Simulation summary

formula & symmetry & system & theory & remark & lowest optical phonon frequency at Γ (imaginary shown as negative) [cm^-1] \\
\hline
SiS2 & P21/c & +1.5% biaxial strain in the (100) plane & r2SCAN+rVV10 & - & 83.16 \\
W$_{2}$SSe$_{3}$ & P$\bar{6}$m2 & - & GFN1-xTB (tight binding) & - & 15.71 \\
GeBi$_{2}$S$_{2}$Te$_{2}$ & - & free-standing 2D crystal & PBEsol & - & 37.09 \\
ZnCdO$_{2}$ & P4/mmm & - & r2SCAN & - & -100.8 \\
SiGe7 & Amm2 & +2% uniaxial strain along [010], other dimensions held & PET-MAD-S 1.6 (machine-learned potential) & - & 61.85 \\
Sr2ZrSnO6 & I4/m & - & SevenNet-0 (machine-learned potential) & - & -84.38 \\
CSi$_{3}$O$_{8}$ & C2/m & - & MACE-MPA-0 (machine-learned potential) & - & -473.5 \\
SnSi$_{2}$O$_{6}$ & C222 & - & PET-MAD-S 1.6+D3(BJ) (machine-learned potential) & - & -93.89 \\
Ga$_{5}$P$_{2}$As$_{2}$Sb & I$\bar{4}$m2 & - & GFN1-xTB (tight binding) & - & 35.62 \\
BaBrI & F$\bar{4}$3m & at a pressure of 4 GPa & PET-OMAD-S+D3(BJ) (machine-learned potential) & - & 108.5 \\
TlAlPAs & Pmm2 & - & PET-OMat-S (machine-learned potential) & - & 58.76 \\
Cd2AuAg & Fm-3m & - & PBE & - & 74.42 \\
Fe$_{2}$Co$_{4}$InSi & R$\bar{3}$m & - & PET-OMat-S (machine-learned potential) & - & 128.3 \\
Ga$_{3}$PAs$_{2}$ & Imm2 & [001] axis strained uniaxially by -0.75% & GFN1-xTB (tight binding) & - & 64.57 \\
Al$_{2}$NP & P3m1 & -1% (11$\bar{2}$0) biaxial strain & PBE & - & 144.6 \\
trigonal tellurium & P3$_{2}$21 & - & MACE-MPA-0+D3(BJ) (machine-learned potential) & doubtful: it relaxed to a cell whose proportions differ from the given one's by over 8% & 69.35 \\